First-principles data

| compound | symmetry | case | method | remark | result |
|---|---|---|---|---|---|
| MgNiO$_{2}$ | R$\bar{3}$m | temperature: 300, grain: 20 | Boltzmann equation in r²SCAN+U | without scattering by spins | directionally averaged κ$_{L}$ at 300 K (BTE, r2SCAN+U) 25.14 W/mK; lowest directional κ$_{L}$ at 300 K (r2SCAN+U, phonon BTE) 21.78 W/mK; ratio of κ$_{ph}$ along the most conductive direction to that along the least conductive (300 K, Boltzmann equation, r²SCAN+U) 1.23; κ$_{l}$,avg at T = 300 K and grain size d = 20 nm from r²SCAN+U 9.6 W/mK |
| CrB$_{4}$O$_{6}$N | F$\bar{4}$3m | temperature: 300, grain: 20 | Boltzmann equation in r²SCAN+U | without scattering by spins | directionally averaged κ$_{L}$ at 300 K (BTE, r2SCAN+U) 107.01 W/mK; lowest directional κ$_{L}$ at 300 K (r2SCAN+U, phonon BTE) 107.01 W/mK; ratio of κ$_{ph}$ along the most conductive direction to that along the least conductive (300 K, Boltzmann equation, r²SCAN+U) 1.00; κ$_{l}$,avg at T = 300 K and grain size d = 20 nm from r²SCAN+U 14.0 W/mK |
| Cu$_{4}$WO$_{5}$ | I$\bar{4}$ | temperature: 300 | Boltzmann equation in r²SCAN+U | - | directionally averaged κ$_{L}$ at 300 K (BTE, r2SCAN+U) 1.32 W/mK; lowest directional κ$_{L}$ at 300 K (r2SCAN+U, phonon BTE) 1.09 W/mK; ratio of κ$_{ph}$ along the most conductive direction to that along the least conductive (300 K, Boltzmann equation, r²SCAN+U) 1.64; r2SCAN+U BTE mode-averaged phonon linewidth normalized by frequency at 300 K 4.87 %; coherence fraction κ$_{C}$/κ$_{L}$ at 300 K (r2SCAN+U, BTE) 23.29 % |
| RbCoMn$_{2}$O$_{6}$ | P$\bar{3}$1m | temperature: 300 | Boltzmann equation in r²SCAN+U | without scattering by spins | directionally averaged κ$_{L}$ at 300 K (BTE, r2SCAN+U) 26.18 W/mK; lowest directional κ$_{L}$ at 300 K (r²SCAN+U) 1.58 W/mK |
| La$_{2}$Cu$_{2}$O$_{5}$ | Pnma | temperature: 300 | Boltzmann equation in r²SCAN+U | without scattering by spins | directionally averaged κ$_{L}$ at 300 K (BTE, r2SCAN+U) 6.62 W/mK; lowest directional κ$_{L}$ at 300 K (r2SCAN+U, phonon BTE) 6.05 W/mK; ratio of κ$_{ph}$ along the most conductive direction to that along the least conductive (300 K, Boltzmann equation, r²SCAN+U) 1.19 |
| delafossite CuRhO$_{2}$ | - | temperature: 300 | Boltzmann equation in r²SCAN+U | - | directionally averaged κ$_{L}$ at 300 K (BTE, r2SCAN+U) 71.50 W/mK; lowest directional κ$_{L}$ at 300 K (r2SCAN+U, phonon BTE) 67.25 W/mK; ratio of κ$_{ph}$ along the most conductive direction to that along the least conductive (300 K, Boltzmann equation, r²SCAN+U) 1.09; r2SCAN+U BTE mode-averaged phonon linewidth normalized by frequency at 300 K 0.77 %; coherence fraction κ$_{C}$/κ$_{L}$ at 300 K (r2SCAN+U, BTE) 0.10 % |
| NaCuO2 | Cmcm | temperature: 300 | Boltzmann equation in r²SCAN+U | - | directionally averaged κ$_{L}$ at 300 K (BTE, r2SCAN+U) 14.88 W/mK; lowest directional κ$_{L}$ at 300 K (r²SCAN+U) 5.10 W/mK; r2SCAN+U anisotropy ratio (max/min) of the lattice thermal conductivity at 300 K 6.4; mean phonon Γ/ω (r2SCAN+U, 300 K) 2.0 %; coherence fraction κ$_{C}$/κ$_{L}$ at 300 K (r2SCAN+U, BTE) 2.03 % |
| RbNaMo$_{2}$O$_{4}$ | R$\bar{3}$m | temperature: 300 | Boltzmann equation in r²SCAN+U | without scattering by spins | directionally averaged κ$_{L}$ at 300 K (BTE, r2SCAN+U) 13.64 W/mK; lowest directional κ$_{L}$ at 300 K (r²SCAN+U) 4.78 W/mK; r2SCAN+U anisotropy ratio (max/min) of the lattice thermal conductivity at 300 K 3.8 |
| MoBO3 | R-3c | temperature: 300, grain: 20 | Boltzmann equation in r²SCAN+U | without scattering by spins | directionally averaged κ$_{L}$ at 300 K (BTE, r2SCAN+U) 37.52 W/mK; lowest directional κ$_{L}$ at 300 K (r2SCAN+U, phonon BTE) 34.35 W/mK; ratio of κ$_{ph}$ along the most conductive direction to that along the least conductive (300 K, Boltzmann equation, r²SCAN+U) 1.14; κ$_{l}$,avg at T = 300 K and grain size d = 20 nm from r²SCAN+U 9.1 W/mK |
| NiTiGe$_{2}$O$_{7}$ | P1 | temperature: 300 | Boltzmann equation in r²SCAN+U | without scattering by spins | directionally averaged κ$_{L}$ at 300 K (BTE, r2SCAN+U) 5.25 W/mK; lowest directional κ$_{L}$ at 300 K (r²SCAN+U) 4.30 W/mK; ratio of κ$_{ph}$ along the most conductive direction to that along the least conductive (300 K, Boltzmann equation, r²SCAN+U) 1.49 |
| BaNiO3 | #62 | temperature: 300 | Boltzmann equation in r²SCAN+U | - | directionally averaged κ$_{L}$ at 300 K (BTE, r2SCAN+U) 15.26 W/mK; lowest directional κ$_{L}$ at 300 K (r²SCAN+U) 2.98 W/mK; r2SCAN+U anisotropy ratio (max/min) of the lattice thermal conductivity at 300 K 13.3; mean phonon Γ/ω (r2SCAN+U, 300 K) 1.4 %; coherence fraction κ$_{C}$/κ$_{L}$ at 300 K (r2SCAN+U, BTE) 3.72 % |
| KCuO$_{2}$ | Cmcm | temperature: 300 | Boltzmann equation in r²SCAN+U | - | directionally averaged κ$_{L}$ at 300 K (BTE, r2SCAN+U) 6.26 W/mK; lowest directional κ$_{L}$ at 300 K (r²SCAN+U) 2.10 W/mK; r2SCAN+U anisotropy ratio (max/min) of the lattice thermal conductivity at 300 K 6.3; mean phonon Γ/ω (r2SCAN+U, 300 K) 2.5 %; coherence fraction κ$_{C}$/κ$_{L}$ at 300 K (r2SCAN+U, BTE) 4.00 % |
| Na$_{2}$Ni$_{5}$CoO$_{12}$ | P2/m | temperature: 300 | Boltzmann equation in r²SCAN+U | without scattering by spins | directionally averaged κ$_{L}$ at 300 K (BTE, r2SCAN+U) 15.02 W/mK; lowest directional κ$_{L}$ at 300 K (r²SCAN+U) 1.58 W/mK; r2SCAN+U anisotropy ratio (max/min) of the lattice thermal conductivity at 300 K 15.4 |
| LaTi(BO$_{3}$)$_{2}$ | P2$_{1}$/m | temperature: 300 | Boltzmann equation in r²SCAN+U | without scattering by spins | directionally averaged κ$_{L}$ at 300 K (BTE, r2SCAN+U) 3.52 W/mK; lowest directional κ$_{L}$ at 300 K (r2SCAN+U, phonon BTE) 3.33 W/mK; ratio of κ$_{ph}$ along the most conductive direction to that along the least conductive (300 K, Boltzmann equation, r²SCAN+U) 1.14 |
| Ag$_{2}$BiNi$_{2}$V$_{3}$O$_{12}$ | I4$_{1}$/acd | temperature: 300 | Boltzmann equation in r²SCAN+U | without scattering by spins | directionally averaged κ$_{L}$ at 300 K (BTE, r2SCAN+U) 1.08 W/mK; lowest directional κ$_{L}$ at 300 K (r2SCAN+U, phonon BTE) 1.06 W/mK; ratio of κ$_{ph}$ along the most conductive direction to that along the least conductive (300 K, Boltzmann equation, r²SCAN+U) 1.03 |
| RbKNi$_{4}$Co$_{2}$O$_{12}$ | C2/m | temperature: 300 | Boltzmann equation in r²SCAN+U | - | directionally averaged κ$_{L}$ at 300 K (BTE, r2SCAN+U) 37.54 W/mK; lowest directional κ$_{L}$ at 300 K (r²SCAN+U) 1.51 W/mK; r2SCAN+U anisotropy ratio (max/min) of the lattice thermal conductivity at 300 K 39.4; mean phonon Γ/ω (r2SCAN+U, 300 K) 0.6 %; coherence fraction κ$_{C}$/κ$_{L}$ at 300 K (r2SCAN+U, BTE) 1.57 % |
| paramelaconite (Cu$_{4}$O$_{3}$) | - | temperature: 300, grain: 50 | Boltzmann equation in r²SCAN+U | without scattering by spins | directionally averaged κ$_{L}$ at 300 K (BTE, r2SCAN+U) 14.05 W/mK; lowest directional κ$_{L}$ at 300 K (r2SCAN+U, phonon BTE) 10.24 W/mK; ratio of κ$_{ph}$ along the most conductive direction to that along the least conductive (300 K, Boltzmann equation, r²SCAN+U) 1.56; κ$_{l}$,avg at T = 300 K and grain size d = 50 nm from r²SCAN+U 8.1 W/mK |
| Mg$_{2}$FeGaAl$_{2}$O$_{8}$ | Imm2 | temperature: 300 | Boltzmann equation in r²SCAN+U | without scattering by spins | directionally averaged κ$_{L}$ at 300 K (BTE, r2SCAN+U) 33.90 W/mK; lowest directional κ$_{L}$ at 300 K (r²SCAN+U) 32.9 W/mK; ratio of κ$_{ph}$ along the most conductive direction to that along the least conductive (300 K, Boltzmann equation, r²SCAN+U) 1.09 |
| Mn2V3F10 | C2/m | temperature: 300 | Boltzmann equation in r²SCAN+U | without scattering by spins | directionally averaged κ$_{L}$ at 300 K (BTE, r2SCAN+U) 5.65 W/mK; lowest directional κ$_{L}$ at 300 K (r²SCAN+U) 3.25 W/mK; r2SCAN+U anisotropy ratio (max/min) of the lattice thermal conductivity at 300 K 2.7 |
| Zn2Mo3O8 | P63mc | temperature: 300 | Boltzmann equation in r²SCAN+U | - | directionally averaged κ$_{L}$ at 300 K (BTE, r2SCAN+U) 9.92 W/mK; lowest directional κ$_{L}$ at 300 K (r²SCAN+U) 7.07 W/mK; r2SCAN+U anisotropy ratio (max/min) of the lattice thermal conductivity at 300 K 1.6; mean phonon Γ/ω (r2SCAN+U, 300 K) 1.3 %; coherence fraction κ$_{C}$/κ$_{L}$ at 300 K (r2SCAN+U, BTE) 3.00 % |
| CuCmO$_{2}$ | R$\bar{3}$m | temperature: 300, grain: 50 | Boltzmann equation in r²SCAN+U | without scattering by spins | directionally averaged κ$_{L}$ at 300 K (BTE, r2SCAN+U) 4.54 W/mK; lowest directional κ$_{L}$ at 300 K (r2SCAN+U, phonon BTE) 4.50 W/mK; ratio of κ$_{ph}$ along the most conductive direction to that along the least conductive (300 K, Boltzmann equation, r²SCAN+U) 1.02; κ$_{l}$,avg at T = 300 K and grain size d = 50 nm from r²SCAN+U 3.1 W/mK |
| MnVF$_{4}$ | P2/m | temperature: 300 | Boltzmann equation in r²SCAN+U | without scattering by spins | directionally averaged κ$_{L}$ at 300 K (BTE, r2SCAN+U) 5.58 W/mK; lowest directional κ$_{L}$ at 300 K (r²SCAN+U) 2.92 W/mK; r2SCAN+U anisotropy ratio (max/min) of the lattice thermal conductivity at 300 K 3.1 |
| AlTi(BO3)2 | R-3 | temperature: 300 | Boltzmann equation in r²SCAN+U | without scattering by spins | directionally averaged κ$_{L}$ at 300 K (BTE, r2SCAN+U) 27.21 W/mK; lowest directional κ$_{L}$ at 300 K (r2SCAN+U, phonon BTE) 24.19 W/mK; ratio of κ$_{ph}$ along the most conductive direction to that along the least conductive (300 K, Boltzmann equation, r²SCAN+U) 1.23 |
| KMoO$_{2}$ | R$\bar{3}$m | temperature: 300 | Boltzmann equation in r²SCAN+U | without scattering by spins | directionally averaged κ$_{L}$ at 300 K (BTE, r2SCAN+U) 12.92 W/mK; lowest directional κ$_{L}$ at 300 K (r²SCAN+U) 6.52 W/mK; r2SCAN+U anisotropy ratio (max/min) of the lattice thermal conductivity at 300 K 2.5 |